With PET-MAD-S 1.6+D3(BJ) (machine-learned potential), we obtain for cubic indium(III) phosphide in No. 216 (-1% strain applied along the [111] axis) a lowest Γ-point phonon frequency excluding acoustic modes (imaginary reported as negative) of 298.9 cm-1.

With SevenNet-0 (machine-learned potential), we obtain for MoW in No. 67 (under biaxial strain of +1.6% in the (001) plane) a lowest Γ-point phonon frequency excluding acoustic modes (imaginary reported as negative) of 61.45 cm-1.

Calculations on BaSrAl8 in C2/m with PET-OMAD-S (machine-learned potential) yield a lowest Γ-point phonon frequency excluding acoustic modes (imaginary reported as negative) of 67.28 cm-1.

With PET-OMat-S (machine-learned potential), we obtain for MgTiAgTl in F-43m a lowest Γ-point phonon frequency excluding acoustic modes (imaginary reported as negative) of 83.64 cm-1.

With DFT-r2SCAN, we obtain for stannite Cu2HgGeS4 in I-42m (+2.25% biaxial strain in the (001) plane) a lowest Γ-point phonon frequency excluding acoustic modes (imaginary reported as negative) of 43.43 cm-1.

Calculations on CuAl in No. 123 (-2.25% strain applied along the [110] axis) with DFT-PBE yield a lowest Γ-point phonon frequency excluding acoustic modes (imaginary reported as negative) of 202.3 cm-1.

Calculations on thorium dodecaboride in No. 225 (P = 10 GPa) with DFT-r2SCAN yield a lowest Γ-point phonon frequency excluding acoustic modes (imaginary reported as negative) of 264.7 cm-1.

Calculations on MgSi in Cmcm with DFT-r2SCAN yield a lowest Γ-point phonon frequency excluding acoustic modes (imaginary reported as negative) of 95.02 cm-1.